Simulation summary

FeRh4AuGa2 intermetallic [P4/mmm, #123], (001) in-plane biaxial strain of -3% | DFT (PBEsol) | εzz (z normal to the (001) plane): 4.757 %
hafnium molybdenum titanium oxide Hf2MoTiO8 [C222, #21] | PET-OMat-S (machine-learned potential) | incompressibility: 177 GPa
magnesium copper hafnium telluride MgCu2HfTe4 [I-42m, #121] | r2SCAN meta-GGA (remark: doubtful) | hole conductivity effective mass (directional harmonic mean): 0.960 m₀
Ru3Ni3GeSi5 [P4mm] | optB86b-vdW | D(E) averaged from about 0.4 eV below to about 0.4 eV above EF: 0.466 states/eV per atom
Cd3HgSe2Te2 [Amm2] | r2SCAN meta-GGA | ΔEf: -0.53 eV atom⁻¹
MgCdZn2Te4 [Amm2] | HSE06 hybrid DFT | volume: 31.7 Å3/atom
PbS (lead(II) sulfide) [P63mc, #186], (0001) in-plane biaxial strain of -1% | r2SCAN-L | hole conductivity effective mass (directional harmonic mean): 0.421 m₀ [measured: unstrained PbS (Fm-3m): hole mass 0.1 m_e]
Hg2Ga3AlIn2 intermetallic [Immm, #71] | OFR2 | volume: 21.4 Å3/atom
Ge3SiTa4Zr4 [Pm, #6] | PET-OMAD-S (machine-learned potential) | ΔEf: -0.72 eV atom⁻¹
Ge2SeTe [Pmn21, #31], (010) in-plane biaxial strain of +2.4% | DFT-LDA | electron band mass: 0.24 m₀
Cd2InTaO6 [R3] | r2SCAN meta-GGA | hole conductivity effective mass (directional harmonic mean): 3.153 m₀
CdPb5SeTe5 [P3m1, #156], keeping the Pb5ZnSeTe5 lattice | DFT (PBEsol) | hole conductivity effective mass (directional harmonic mean): 0.177 m₀